First-principles data

Within LDA, the (0 0 1) facet of Mg2Y (I4_1/amd) (13.8 Å film) (remark: doubtful: it includes the strain energy of another functional's geometry) is found to have an E_surf of 0.99 J m-2. Within LDA, the (110) surface of ZnSiSb2 (I-42d) (8.5 Å film) (remark: doubtful: it includes the strain energy of another functional's geometry) is found to have an E_surf of 0.73 J m-2. The (1 0 0) facet of Ba8Au2P (C2/m) (13.2 Å film) was studied in GGA-PBEsol, where its E_surf equals 0.26 J m-2. The (0 1 0) facet of ScZr5N6 (C2/m) (4.8 Å film) was studied in SevenNet-l3i5 (machine-learned potential), where its E_surf equals 2.54 J m-2. Within PET-OMat-S (machine-learned potential), the (1 0 1) facet of IrIn2 (I4/mcm) (8.5 Å film) is found to have an E_surf of 0.68 J m-2. Within vdW-DF, the (100) surface of LaHf2Ir2 (I4/mmm) (6.7 Å film) (remark: doubtful: it includes the strain energy of another functional's geometry) is found to have an E_surf of 1.78 J m-2. Within GGA-PBEsol, the (1 0 0) facet of MnFe7 (I4/mmm) (7.9 Å film) is found to have an E_surf of 2.98 J m-2. Within r2SCAN+SOC, the (10-10) facet of ZrNiGa (P-62m) (11.8 Å film) (remark: doubtful: it includes the strain energy of another functional's geometry) is found to have an E_surf of 2.28 J m-2. Within LDA, the (1 1 0) facet of B2 USb (7.8 Å film) (remark: doubtful: it includes the strain energy of another functional's geometry) is found to have an E_surf of 1.09 J m-2. Within mBEEF, the (1 0 0) facet of HfTi2C (Cmmm) (6.9 Å film) (remark: doubtful: it includes the strain energy of another functional's geometry) is found to have an E_surf of 1.84 J m-2. Within PET-MAD-S 1.6 (machine-learned potential), the (0 0 1) facet of HfPtPd2 (Cmcm) (4.6 Å film) is found to have an E_surf of 1.78 J m-2. Within GGA-PBEsol, the (001) surface of CaNi4Sn6 (I-42m) (9.4 Å film) is found to have an E_surf of 0.66 J m-2. The (10-10) facet of TaAgS2 (P6_3/mmc) (8.5 Å film) was studied in SevenNet-l3i5 (machine-learned potential), where its E_surf equals 0.88 J m-2. The (11-20) facet of CoNi3Cu3 (R3m) (6.2 Å film) was studied in r²SCAN, where its E_surf equals 2.20 J m-2. Within HISS, the (1 1 0) facet of Ir2ZnGa (P4/mmm) (8.5 Å film) (remark: doubtful: it includes the strain energy of another functional's geometry) is found to have an E_surf of 2.25 J m-2. The (1 0 0) facet of TiRh5 (Cmmm) (3.8 Å film) was studied in HSE (remark: doubtful: it includes the strain energy of another functional's geometry), where its E_surf equals 2.66 J m-2. Within SevenNet-l3i5 (machine-learned potential), the (10-10) facet of Ti3Mo3Ge2Si (P-62m) (6.0 Å film) is found to have an E_surf of 1.89 J m-2. The (1 1 0) facet of xenotime HoPO4 (4.9 Å film) was studied in r²SCAN (remark: doubtful: it includes the strain energy of another functional's geometry), where its E_surf equals 0.49 J m-2. Within GGA-PBEsol, the (0 1 0) facet of Nb11Mo (Cmmm) (20.8 Å film) is found to have an E_surf of 2.35 J m-2. Within vdW-DF3-opt2, the (10-10) surface of Cu5Si (P-62m) (15.2 Å film) (remark: doubtful: it includes the strain energy of another functional's geometry) is found to have an E_surf of 1.75 J m-2. The (0 0 1) facet of RbIF (I4/mmm) (10.3 Å film) was studied in r2SCAN+SOC, where its E_surf equals 0.90 J m-2. The (1 0 0) facet of CaPdNiP2 (I-4m2) (6.0 Å film) was studied in LDA (remark: doubtful: it includes the strain energy of another functional's geometry), where its E_surf equals 1.30 J m-2. The (100) surface of Sc2AlSi2 (P4/mbm) (13.1 Å film) was studied in BLYP (remark: doubtful: it includes the strain energy of another functional's geometry), where its E_surf equals 1.06 J m-2. The (11-20) facet of Ti2Cr2CN3 (R-3m) (7.4 Å film) was studied in LDA (remark: doubtful: it includes the strain energy of another functional's geometry), where its E_surf equals 2.65 J m-2. The (1 1 0) facet of Sc4HfRu (P4/mmm) (9.0 Å film) was studied in r²SCAN, where its E_surf equals 1.48 J m-2. Within GGA-PBEsol, the (1 1 0) facet of HfZr2Zn3 (P4/mmm) (9.3 Å film) is found to have an E_surf of 1.93 J m-2. Within GGA-PBEsol, the (1 0 1) facet of RbCaCl3 (P4/mbm) (4.4 Å film) is found to have an E_surf of 0.18 J m-2. Within HISS, the (1 0 0) facet of CdGaNO (Pca2_1) (11.6 Å film) (remark: doubtful: it includes the strain energy of another functional's geometry) is found to have an E_surf of 1.29 J m-2. Within HSE, the (11-20) surface of V4GeSiN2 (P-6m2) (4.4 Å film) (remark: doubtful: it includes the strain energy of another functional's geometry) is found to have an E_surf of 1.84 J m-2. The (0 1 0) facet of ZrMoN2 (Pnma) (4.5 Å film) was studied in r2SCAN+SOC (remark: doubtful: it includes the strain energy of another functional's geometry), where its E_surf equals 2.44 J m-2. Within SG4, the (10-10) surface of Ba2In6Sn (P-3m1) (11.7 Å film) (remark: doubtful: it includes the strain energy of another functional's geometry) is found to have an E_surf of 0.54 J m-2. Within GGA-PBEsol, the (311) surface of CaF2 (Fm-3m) (11.4 Å film) is found to have an E_surf of 1.00 J m-2. When CaF2 (fluorite, Fm-3m) is measured, the surface energy is 0.45 J/m² (controlled cleavage).